Q: What does r2SCAN + spin-orbit coupling give for electrons in Cu2HgGeSe3S (Cm) (remark: The undoped crystal's own electrons and holes change the coefficient by 10 μV/K or more up to 10¹⁸ per cm³ at 300 K, up to 10¹⁹ at 600 K and up to 10¹⁹ at 900 K, and the second set's often at heavier doping and lower temperature too. Those values hang on the gap, and on giving electrons and holes the same relaxation time. r2SCAN usually makes a gap too narrow. HSE06 gives these bands a gap of 0.58 eV)?
A: The thermoelectric power (TEP) at 900 K with doping of 1e+18 per cubic centimetre is -77 μV K⁻¹, the thermoelectric power (TEP) at 900 K with doping of 1e+19 per cubic centimetre is -102 μV K⁻¹ and the thermoelectric power (TEP) at 900 K with doping of 1e+20 per cubic centimetre is -132 μV K⁻¹.

Q: What does r2SCAN + spin-orbit coupling give for p-type transport in B1 Ca3 N3 (P4/mmm, tetragonal) (remark: The undoped crystal's own electrons and holes change the coefficient by 10 μV/K or more up to 10¹⁸ per cm³ at 900 K, and the second set's often at heavier doping and lower temperature too. Those values hang on the gap, and on giving electrons and holes the same relaxation time. r2SCAN usually makes a gap too narrow. HSE06 gives these bands a gap of 1.32 eV)?
A: The thermoelectric power (TEP) at 900 K with doping of 1e+18 per cubic centimetre is 375 μV K⁻¹, the thermoelectric power (TEP) at 900 K with doping of 1e+19 per cubic centimetre is 494 μV K⁻¹, the thermoelectric power (TEP) at 900 K with doping of 1e+20 per cubic centimetre is 302 μV K⁻¹ and the thermoelectric power (TEP) at 900 K with doping of 1e+21 per cubic centimetre is 110 μV K⁻¹.

Task: estimate the r2SCAN + spin-orbit coupling result for electrons in Pd5SnSi (P4/mmm) (remark: The undoped crystal's own electrons and holes change the coefficient by 10 μV/K or more up to 10²¹ per cm³ at 300 K, up to 10²¹ at 600 K and up to 10²¹ at 900 K, and the second set's often at heavier doping and lower temperature too. Those values, of which some even have their sign reversed, hang on the overlap, and on giving electrons and holes the same relaxation time).
Answer: thermoelectric power (TEP) at 900 K with doping of 1e+18 per cubic centimetre 9 μV K⁻¹, thermoelectric power (TEP) at 900 K with doping of 1e+19 per cubic centimetre 9 μV K⁻¹, thermoelectric power (TEP) at 900 K with doping of 1e+20 per cubic centimetre 7 μV K⁻¹ and thermoelectric power (TEP) at 900 K with doping of 1e+21 per cubic centimetre -4 μV K⁻¹

Task: estimate the HSE06 + spin-orbit coupling result for free carriers (electrons) in Ag2 Cd1 O4 (I41/a, tetragonal).
Answer: thermoelectric power (TEP) at 900 K with doping of 1e+18 per cubic centimetre -709 μV K⁻¹, thermoelectric power (TEP) at 900 K with doping of 1e+19 per cubic centimetre -511 μV K⁻¹, thermoelectric power (TEP) at 900 K with doping of 1e+20 per cubic centimetre -314 μV K⁻¹ and thermoelectric power (TEP) at 900 K with doping of 1e+21 per cubic centimetre -135 μV K⁻¹

Task: estimate the r2SCAN + spin-orbit coupling result for free carriers (electrons) in Ag1 Se1 Sr1 Te2 Y1 (Cmcm, orthorhombic) (remark: The undoped crystal's own electrons and holes change the coefficient by 10 μV/K or more up to 10¹⁸ per cm³ at 900 K, and the second set's often at heavier doping and lower temperature too. Those values hang on the gap, and on giving electrons and holes the same relaxation time. r2SCAN usually makes a gap too narrow. HSE06 gives these bands a gap of 1.37 eV).
Answer: thermoelectric power (TEP) at 900 K with doping of 1e+18 per cubic centimetre -583 μV K⁻¹, thermoelectric power (TEP) at 900 K with doping of 1e+19 per cubic centimetre -397 μV K⁻¹, thermoelectric power (TEP) at 900 K with doping of 1e+20 per cubic centimetre -211 μV K⁻¹ and thermoelectric power (TEP) at 900 K with doping of 1e+21 per cubic centimetre -74 μV K⁻¹

Task: estimate the r2SCAN + spin-orbit coupling result for free carriers (electrons) in Ca1 Se6 Sr5 (C2/m, monoclinic).
Answer: thermoelectric power (TEP) at 900 K with doping of 1e+18 per cubic centimetre -632 μV K⁻¹, thermoelectric power (TEP) at 900 K with doping of 1e+19 per cubic centimetre -435 μV K⁻¹, thermoelectric power (TEP) at 900 K with doping of 1e+20 per cubic centimetre -241 μV K⁻¹ and thermoelectric power (TEP) at 900 K with doping of 1e+21 per cubic centimetre -82 μV K⁻¹

Q: What does r2SCAN + spin-orbit coupling give for p-type transport in SiS2-type BeBr2?
A: The thermoelectric power (TEP) at 900 K with doping of 1e+18 per cubic centimetre is 821 μV K⁻¹, the thermoelectric power (TEP) at 900 K with doping of 1e+19 per cubic centimetre is 623 μV K⁻¹, the thermoelectric power (TEP) at 900 K with doping of 1e+20 per cubic centimetre is 424 μV K⁻¹ and the thermoelectric power (TEP) at 900 K with doping of 1e+21 per cubic centimetre is 226 μV K⁻¹.

Task: estimate the r2SCAN + spin-orbit coupling result for p-type transport in Bi1 Cd1 I1 Se2 (C2/m, monoclinic) (remark: The undoped crystal's own electrons and holes change the coefficient by 10 μV/K or more up to 10¹⁸ per cm³ at 900 K, and the second set's often at heavier doping and lower temperature too. Those values hang on the gap, and on giving electrons and holes the same relaxation time. r2SCAN usually makes a gap too narrow. HSE06 gives these bands a gap of 1.58 eV).
Answer: thermoelectric power (TEP) at 900 K with doping of 1e+18 per cubic centimetre 751 μV K⁻¹, thermoelectric power (TEP) at 900 K with doping of 1e+19 per cubic centimetre 592 μV K⁻¹, thermoelectric power (TEP) at 900 K with doping of 1e+20 per cubic centimetre 395 μV K⁻¹ and thermoelectric power (TEP) at 900 K with doping of 1e+21 per cubic centimetre 206 μV K⁻¹

Q: What does HSE06 + spin-orbit coupling give for free carriers (electrons) in As1 In1 Se3 (Cmc21, orthorhombic)?
A: The thermoelectric power (TEP) at 900 K with doping of 1e+18 per cubic centimetre is -585 μV K⁻¹, the thermoelectric power (TEP) at 900 K with doping of 1e+19 per cubic centimetre is -394 μV K⁻¹, the thermoelectric power (TEP) at 900 K with doping of 1e+20 per cubic centimetre is -227 μV K⁻¹ and the thermoelectric power (TEP) at 900 K with doping of 1e+21 per cubic centimetre is -107 μV K⁻¹.

Task: estimate the HSE06 + spin-orbit coupling result for free carriers (electrons) in CuPt-ordered Ga0.5Al0.5As.
Answer: thermoelectric power (TEP) at 900 K with doping of 1e+18 per cubic centimetre -486 μV K⁻¹, thermoelectric power (TEP) at 900 K with doping of 1e+19 per cubic centimetre -314 μV K⁻¹ and thermoelectric power (TEP) at 900 K with doping of 1e+20 per cubic centimetre -210 μV K⁻¹

Q: What does r2SCAN + spin-orbit coupling give for free carriers (electrons) in matlockite-type CaHBr?
A: The thermoelectric power (TEP) at 900 K with doping of 1e+18 per cubic centimetre is -673 μV K⁻¹, the thermoelectric power (TEP) at 900 K with doping of 1e+19 per cubic centimetre is -476 μV K⁻¹, the thermoelectric power (TEP) at 900 K with doping of 1e+20 per cubic centimetre is -286 μV K⁻¹ and the thermoelectric power (TEP) at 900 K with doping of 1e+21 per cubic centimetre is -137 μV K⁻¹.

Q: What does r2SCAN + spin-orbit coupling give for free carriers (electrons) in hexagonal BaTiS3 (P63/mmc, hexagonal) (remark: The undoped crystal's own electrons and holes change the coefficient by 10 μV/K or more up to 10²⁰ per cm³ at 300 K, up to 10²⁰ at 600 K and up to 10²⁰ at 900 K, and the second set's often at heavier doping and lower temperature too. Those values hang on the overlap, and on giving electrons and holes the same relaxation time. r2SCAN can close a real gap. HSE06 gives these bands a gap of 0.17 eV)?
A: The thermoelectric power (TEP) at 900 K with doping of 1e+18 per cubic centimetre is -2 μV K⁻¹, the thermoelectric power (TEP) at 900 K with doping of 1e+19 per cubic centimetre is -6 μV K⁻¹, the thermoelectric power (TEP) at 900 K with doping of 1e+20 per cubic centimetre is -40 μV K⁻¹ and the thermoelectric power (TEP) at 900 K with doping of 1e+21 per cubic centimetre is -76 μV K⁻¹.

Q: What does r2SCAN + spin-orbit coupling give for p-type transport in Nb4 O15 Sr5 (P-3m1, trigonal)?
A: The thermoelectric power (TEP) at 900 K with doping of 1e+18 per cubic centimetre is 829 μV K⁻¹, the thermoelectric power (TEP) at 900 K with doping of 1e+19 per cubic centimetre is 630 μV K⁻¹, the thermoelectric power (TEP) at 900 K with doping of 1e+20 per cubic centimetre is 432 μV K⁻¹ and the thermoelectric power (TEP) at 900 K with doping of 1e+21 per cubic centimetre is 236 μV K⁻¹.

Task: estimate the HSE06 + spin-orbit coupling result for free carriers (electrons) in P1 S2 Sc1 Se2 (P-1, triclinic).
Answer: thermoelectric power (TEP) at 900 K with doping of 1e+18 per cubic centimetre -660 μV K⁻¹, thermoelectric power (TEP) at 900 K with doping of 1e+19 per cubic centimetre -462 μV K⁻¹, thermoelectric power (TEP) at 900 K with doping of 1e+20 per cubic centimetre -266 μV K⁻¹ and thermoelectric power (TEP) at 900 K with doping of 1e+21 per cubic centimetre -89 μV K⁻¹

Q: What does HSE06 give for electrons in KDyS2 (R-3m)?
A: The thermoelectric power (TEP) at 900 K with doping of 1e+18 per cubic centimetre is -677 μV K⁻¹, the thermoelectric power (TEP) at 900 K with doping of 1e+19 per cubic centimetre is -479 μV K⁻¹, the thermoelectric power (TEP) at 900 K with doping of 1e+20 per cubic centimetre is -284 μV K⁻¹ and the thermoelectric power (TEP) at 900 K with doping of 1e+21 per cubic centimetre is -116 μV K⁻¹.

Task: estimate the r2SCAN + spin-orbit coupling result for p-type transport in Be1 F3 H4 N1 (P21/c, monoclinic) (remark: The holes are so heavy that they may hop rather than move in bands, which the calculation assumes).
Answer: thermoelectric power (TEP) at 900 K with doping of 1e+18 per cubic centimetre 895 μV K⁻¹, thermoelectric power (TEP) at 900 K with doping of 1e+19 per cubic centimetre 697 μV K⁻¹, thermoelectric power (TEP) at 900 K with doping of 1e+20 per cubic centimetre 499 μV K⁻¹ and thermoelectric power (TEP) at 900 K with doping of 1e+21 per cubic centimetre 300 μV K⁻¹

Q: What does r2SCAN + spin-orbit coupling give for free carriers (electrons) in O20 Sn3 Ti7 (Cmmm, orthorhombic)?
A: The thermoelectric power (TEP) at 900 K with doping of 1e+18 per cubic centimetre is -686 μV K⁻¹, the thermoelectric power (TEP) at 900 K with doping of 1e+19 per cubic centimetre is -488 μV K⁻¹, the thermoelectric power (TEP) at 900 K with doping of 1e+20 per cubic centimetre is -294 μV K⁻¹ and the thermoelectric power (TEP) at 900 K with doping of 1e+21 per cubic centimetre is -128 μV K⁻¹.

Task: estimate the r2SCAN + spin-orbit coupling result for p-type transport in O6 Sr1 Te1 Zr1 (P-31c, trigonal).
Answer: thermoelectric power (TEP) at 900 K with doping of 1e+18 per cubic centimetre 849 μV K⁻¹, thermoelectric power (TEP) at 900 K with doping of 1e+19 per cubic centimetre 651 μV K⁻¹, thermoelectric power (TEP) at 900 K with doping of 1e+20 per cubic centimetre 452 μV K⁻¹ and thermoelectric power (TEP) at 900 K with doping of 1e+21 per cubic centimetre 256 μV K⁻¹

Q: What does HSE06 + spin-orbit coupling give for p-type transport in C40 CrSi2?
A: The thermoelectric power (TEP) at 900 K with doping of 1e+18 per cubic centimetre is 760 μV K⁻¹, the thermoelectric power (TEP) at 900 K with doping of 1e+19 per cubic centimetre is 585 μV K⁻¹, the thermoelectric power (TEP) at 900 K with doping of 1e+20 per cubic centimetre is 388 μV K⁻¹ and the thermoelectric power (TEP) at 900 K with doping of 1e+21 per cubic centimetre is 202 μV K⁻¹.

Q: What does r2SCAN + spin-orbit coupling give for free carriers (electrons) in Ag1 S1 Se1 Y1 (P21, monoclinic)?
A: The thermoelectric power (TEP) at 900 K with doping of 1e+18 per cubic centimetre is -595 μV K⁻¹, the thermoelectric power (TEP) at 900 K with doping of 1e+19 per cubic centimetre is -400 μV K⁻¹, the thermoelectric power (TEP) at 900 K with doping of 1e+20 per cubic centimetre is -230 μV K⁻¹ and the thermoelectric power (TEP) at 900 K with doping of 1e+21 per cubic centimetre is -136 μV K⁻¹.

Q: What does r2SCAN + spin-orbit coupling give for holes in Ba3SrN2F2 (Cm) (remark: The undoped crystal's own electrons and holes change the coefficient by 10 μV/K or more up to 10¹⁸ per cm³ at 900 K, and the second set's often at heavier doping and lower temperature too. Those values hang on the gap, and on giving electrons and holes the same relaxation time. r2SCAN usually makes a gap too narrow. HSE06 gives these bands a gap of 2.14 eV; The holes are so heavy that they may hop rather than move in bands, which the calculation assumes)?
A: The thermoelectric power (TEP) at 900 K with doping of 1e+18 per cubic centimetre is 498 μV K⁻¹, the thermoelectric power (TEP) at 900 K with doping of 1e+19 per cubic centimetre is 692 μV K⁻¹, the thermoelectric power (TEP) at 900 K with doping of 1e+20 per cubic centimetre is 499 μV K⁻¹ and the thermoelectric power (TEP) at 900 K with doping of 1e+21 per cubic centimetre is 300 μV K⁻¹.

Task: estimate the HSE06 + spin-orbit coupling result for free carriers (electrons) in K1 O12 Sb3 Zn4 (R3, rhombohedral).
Answer: thermoelectric power (TEP) at 900 K with doping of 1e+18 per cubic centimetre -482 μV K⁻¹, thermoelectric power (TEP) at 900 K with doping of 1e+19 per cubic centimetre -288 μV K⁻¹ and thermoelectric power (TEP) at 900 K with doping of 1e+20 per cubic centimetre -117 μV K⁻¹

Q: What does r2SCAN + spin-orbit coupling give for p-type transport in Ca1 Mo2 O7 (P21, monoclinic) (remark: The holes are so heavy that they may hop rather than move in bands, which the calculation assumes)?
A: The thermoelectric power (TEP) at 900 K with doping of 1e+18 per cubic centimetre is 898 μV K⁻¹, the thermoelectric power (TEP) at 900 K with doping of 1e+19 per cubic centimetre is 700 μV K⁻¹, the thermoelectric power (TEP) at 900 K with doping of 1e+20 per cubic centimetre is 502 μV K⁻¹ and the thermoelectric power (TEP) at 900 K with doping of 1e+21 per cubic centimetre is 304 μV K⁻¹.

Task: estimate the r2SCAN + spin-orbit coupling result for electrons in Sc4O4Se3 (Amm2) (remark: The undoped crystal's own electrons and holes change the coefficient by 10 μV/K or more up to 10¹⁸ per cm³ at 900 K, and the second set's often at heavier doping and lower temperature too. Those values hang on the gap, and on giving electrons and holes the same relaxation time. r2SCAN usually makes a gap too narrow. HSE06 gives these bands a gap of 1.39 eV).
Answer: thermoelectric power (TEP) at 900 K with doping of 1e+18 per cubic centimetre -478 μV K⁻¹, thermoelectric power (TEP) at 900 K with doping of 1e+19 per cubic centimetre -429 μV K⁻¹, thermoelectric power (TEP) at 900 K with doping of 1e+20 per cubic centimetre -234 μV K⁻¹ and thermoelectric power (TEP) at 900 K with doping of 1e+21 per cubic centimetre -57 μV K⁻¹